DFT results

MgZn3Se3Te (Amm2, orthorhombic) (under biaxial strain of +3% in the (001) plane, other dimensions fixed) was studied in HSE, where its calculated electronic band gap equals 2.0 eV.